{"compound": "Cs2Pd3Se4", "space_group": "No. 69", "method": "r2SCAN", "a-axis length [angstrom]": 6.559, "b [angstrom]": 11.17, "c-axis length [angstrom]": 14.56, "ρ_calc [g cm⁻³]": 5.611, "average nearest-neighbor distance [angstrom]": 2.761, "average distance between Pd and its 4 nearest neighbours [angstrom]": 2.476}
{"compound": "SnSiO4", "space_group": "No. 113", "system": "neutral vacancy on the O sublattice (3-fold site), 24-atom cell, from the pure elements", "method": "LDA", "formation energy [eV]": 4.88}
{"compound": "HfGeO4 (hafnium germanate)", "space_group": "No. 88", "system": "N substitutional on O, 1 in 16", "method": "HSE06@PBE", "calculated maximum bandgap in the neighbourhood of the Fermi energy [eV]": 2.854, "calculated E_LUMO − E_HOMO [eV]": 2.633, "net spin magnetic moment per cell [μB]": 1, "max. atomic spin moment ms [μB]": 0.273}
{"compound": "In2Ga4SeS5", "space_group": "Cm", "method": "PBE0@PBE", "calculated VBM–CBM gap [eV]": 2.53}
{"compound": "FeGaCl6", "space_group": "No. 146", "system": "nanosheet, 1 layer", "method": "rev-vdW-DF2", "remark": "doubtful: the cells may be in different spin or electronic states, so their differences needn't come from the stated change", "magnetic moment [μ_B/atom]": 0.62}
{"compound": "MgGeBr6", "system": "nanosheet", "method": "revPBE", "electron affinity (EA) [eV]": 5.68}
{"compound": "Ag2Tl2AsCl", "space_group": "No. 31", "method": "PBEsol", "calculated VBM–CBM gap [eV]": 0.00}
{"compound": "MgHgSeTe (11-20)", "space_group": "No. 156", "system": "8.9 Å film", "method": "HSEsol", "calculated smallest valence-to-conduction band gap at the same k-point [eV]": 2.028}
{"compound": "alpha-silicon nitride", "space_group": "No. 159", "system": "O substitutional on N (site 4 of 4), 1 in 16", "method": "PBE", "a-axis length [angstrom]": 7.840, "c-axis length [angstrom]": 5.673, "average of the 3 shortest interatomic distances from the doping site [angstrom]": 1.818, "atomic volume change ΔΩ/Ω0 [%]": 1.027}
{"compound": "cubic boron phosphide (110)", "system": "11.2 Å film", "method": "revPBE", "remark": "doubtful: it includes the strain energy of another functional's geometry", "surface formation energy [J m⁻²]": 1.84}
{"compound": "ScGaN2", "space_group": "No. 8", "method": "PBEsol", "a-axis length [angstrom]": 11.46, "b [angstrom]": 3.374, "c-axis length [angstrom]": 6.092, "ρ_calc [g cm⁻³]": 4.791, "average nearest-neighbor distance [angstrom]": 1.975, "average distance between Sc and its 4 nearest neighbours [angstrom]": 2.096}
{"compound": "InGaS2", "space_group": "No. 160", "system": "nanosheet, 3 layers", "method": "vdW-DF", "electron effective mass m* [m_0]": 0.21}
{"compound": "TiSiO4 (titanium orthosilicate)", "space_group": "No. 216", "system": "Sb substitutional on Si, 1 in 4", "method": "r2SCAN", "calculated maximum bandgap in the neighbourhood of the Fermi energy [eV]": 1.766, "calculated E_LUMO − E_HOMO [eV]": 1.039}
{"compound": "BeSiP2 (11-20)", "space_group": "No. 160", "system": "7.2 Å film", "method": "PBEsol", "surface formation energy [J m⁻²]": 1.05}
{"compound": "Sc4MgZnS8", "space_group": "F-43m", "method": "PET-OMAD-S (machine-learned potential)", "compression modulus [GPa]": 75}
{"compound": "RhCo (11-20)", "space_group": "No. 166", "system": "4.0 Å film", "method": "PBE", "average nearest-neighbor distance [angstrom]": 2.434, "slab thickness d between the centres of the outermost atoms [angstrom]": 2.532, "shortest interatomic distance d_min [angstrom]": 2.240}